Calculated properties

PdRuF6 (R-3) was studied in DFT (r2SCAN), where its largest atomic spin magnetic moment equals 1.566 Bohr magnetons. Within hybrid DFT (HSE06), Ag3CrF7 (Cm) is found to have a largest atomic spin magnetic moment of 1.847 Bohr magnetons. Within OFR2, Ba2MnB2O6 (R-3m) (remark: not the ground state) is found to have a largest atomic spin magnetic moment of 4.490 Bohr magnetons. HCoOCl (No. 186) (spins up-down-up-down) was studied in hybrid DFT (HSE06), where its largest atomic spin magnetic moment equals 2.573 Bohr magnetons and its relative energy vs. the run started with all spins parallel equals -2.257 meV per Co atom. Mn2GeBr6 (No. 162) (P-31m order with 33% unlike pairs) was studied in DFT (LDA), where its largest atomic spin magnetic moment equals 4.285 Bohr magnetons. Within DFT-PBEsol, fergusonite gadolinium niobate is found to have a largest atomic spin magnetic moment of 6.874 Bohr magnetons. Within hybrid DFT (HSE06), Na2MnSnSe4 (sodium manganese tin selenide) (No. 82) (-2.4% uniaxial strain along [001]) is found to have a largest atomic spin magnetic moment of 4.412 Bohr magnetons. Within r2SCAN+SOC, NaAu3MnTe4 (sodium gold manganese telluride) (No. 215) is found to have a largest atomic spin magnetic moment of 4.028 Bohr magnetons and a largest magnitude of the atomic orbital moment μL of 0.026 Bohr magnetons. Within mBEEF, Sr2OsRhO6 (strontium osmium rhodium oxide) (No. 148) is found to have a largest atomic spin magnetic moment of 1.889 Bohr magnetons. Within hybrid DFT (HSE06), UPd2Si2 (uranium palladium silicide) (No. 139) (+3.6% biaxial strain in the (001) plane) (remark: doubtful: the result may have an error that comes from the set-up or the analysis) is found to have a largest atomic spin magnetic moment of 2.262 Bohr magnetons. Experimentally, unstrained UPd2Si2 (ThCr2Si2 type, I4/mmm) has an ordered moment of 1.9 μB (for U, 8 K, elastic neutron scattering). Ru2TaZrBa4O12 (No. 166) (-0.5% biaxial strain in the (0001) plane) was studied in DFT-PBEsol, where its largest atomic spin magnetic moment equals 0.870 Bohr magnetons, its strain energy Es equals 0.489 meV atom⁻¹ and its average in-plane stress (σxx + σyy)/2 (tensile > 0) equals -1.117 GPa. Within hybrid DFT (HSE06), Sr8RuPtO12 (strontium ruthenium platinum oxide) (No. 148) is found to have a largest atomic spin magnetic moment of 1.573 Bohr magnetons.